Computed values

LDA run on gold (Au) in I4/mmm, (001) facet, 7.2 Å film (remark: doubtful) finished: electronic density of states near the Fermi level (within about 0.2 eV) = 0.320 states/eV per atom
HSE run on Ge5Si in Imm2, (100) surface, 8.0 Å film, hydrogen-capped finished: calculated band gap E_g = 1.91 eV
GGA-PBEsol run on Al3As2PO12 in C2 finished: average bond length from As to its 4 closest atoms = 1.706 angstrom, average bond length from P to its 4 closest atoms = 1.538 angstrom
PET-OMat-S (machine-learned potential) run on NaYbS2 (sodium ytterbium sulfide) in R-3m, (11-20) facet, 5.8 Å film finished: surface formation energy = 0.90 J m⁻²
PBE+D3(BJ) run on I2SSb2Se in Pmc21, isolated sheet, 1 layer finished: average distance from each atom to its closest neighbor = 2.752 angstrom, geometric thickness (center to center of the outermost atoms) = 11.28 angstrom, lattice parameter a = 4.096 angstrom, cell length b = 8.745 angstrom
GGA-PBEsol run on intermetallic RhNiAl2 (110) surface in P4/mmm, 6.2 Å film finished: electron work function = 4.82 eV
GGA-PBEsol run on In5AlN6 (indium aluminum nitride) in P3m1, neutral vacant indium site (site 1 of 5), 36-atom cell finished: average displacement of first-nearest-neighbor atoms away from the defect site = 0.190 angstrom, largest atomic shift in the host crystal = 0.257 angstrom
r²SCAN run on In2GaP2Bi in P3m1, Sn substituting for Bi, 1 in 4 finished: electronic density of states near the Fermi level (within about 0.4 eV) = 0.092 states/eV per atom
GGA-PBE run on In2GaN3 in P3m1, Zn substituting for Ga (site 1 of 2), 1 in 6 (remark: doubtful: it includes the strain energy of another functional's geometry) finished: substitution energy = 1.98 eV
LDA run on NiAs-type chromium antimonide finished: electronic density of states near the Fermi level (within about 0.2 eV) = 0.546 states/eV per atom, average band velocity magnitude at E_F = 4.700 10⁵ m/s, spin polarization near the Fermi level = 35.64 %, maximum site-projected spin moment = 3.181 μB; vs experiment: ordered moment 2.7 μB (hexagonal, for Cr, neutron diffraction)
PET-OMAD-S (machine-learned potential) run on AsCdPSn in R3m finished: shear modulus (VRH average) = 14.96 GPa, modulus of elasticity (Hill average) = 41.19 GPa, C11 = 77.04 GPa, C12 = 52.97 GPa, C13 = 38.51 GPa, C33 = 88.29 GPa
vdW-DF-cx run on InLiO (indium lithium oxide) in P4/mmm, fluorine substituting for oxygen, 1 in 8 finished: substitution energy = -1.98 eV
RPBE run on intermetallic CoCu2 (001) surface in I4/mmm, 16.9 Å film finished: net magnetization = 0.55 μB per atom
GGA-PBE run on ordered W0.75Mo0.25 (0001) surface in R-3m, 4.6 Å film finished: average distance from each atom to its closest neighbor = 2.494 angstrom, film thickness t from the outermost nuclear positions = 3.237 angstrom, shortest nearest-neighbor distance = 2.433 angstrom
GGA-PBE run on Zn2PI, Si substituting for P in a sheet, 1 in 9 finished: lattice parameter a = 4.089 angstrom, geometric thickness (center to center of the outermost atoms) = 4.178 angstrom, mean dopant–neighbour distance over the 4 closest atoms = 2.388 angstrom, ΔA_atom/A_atom = -0.117 %
PET-MAD-S 1.6 (machine-learned potential) run on L11 PdPt in R-3m, Zn substituting for Pd, 1 in 16 finished: substitution energy = -1.62 eV
LDA run on GdGa3O6 in R3 finished: crystallographic density D_x = 7.351 g/cm³, average distance from each atom to its closest neighbor = 1.956 angstrom, lattice parameter a = 5.172 angstrom, length of lattice vector c = 13.53 angstrom, average bond length from Ga to its 6 closest atoms = 1.994 angstrom, average bond length from Gd to its 6 closest atoms = 2.315 angstrom
B3LYP run on ordered AlAs0.5Sb0.5 in R3m finished: calculated largest gap near E_F = 1.783 eV, calculated E_gap (HOMO-LUMO) = 1.783 eV
GGA-PBE run on ordered Mg0.25Zn0.75O (010) surface in Amm2, 11.9 Å film finished: average distance from each atom to its closest neighbor = 1.932 angstrom, film thickness t from the outermost nuclear positions = 10.89 angstrom, shortest nearest-neighbor distance = 1.868 angstrom
GGA-PBEsol run on intermetallic RuIn3 (001) surface in P42/mnm, 10.8 Å film finished: electron work function = 4.28 eV
GGA-PBE run on RbScO2 (rubidium scandium oxide) in R-3m, (11-20) facet, 9.6 Å film (remark: doubtful: it includes the strain energy of another functional's geometry) finished: surface formation energy = 0.59 J m⁻²
AM05 run on NaBi3 in P63/mmc finished: electronic density of states near the Fermi level (within about 0.2 eV) = 0.482 states/eV per atom
PBE+D3(BJ) run on S2Se2TaW in P-6m2, neutral tungsten-on-tantalum antisite defect, 24-atom cell finished: electronic density of states near the Fermi level (within about 0.4 eV) = 0.305 states/eV per atom
LAK run on ScTlSe2 (scandium thallium selenide) in R-3m, (11-20) facet, 7.8 Å film finished: conduction band minimum below the vacuum level = 3.38 eV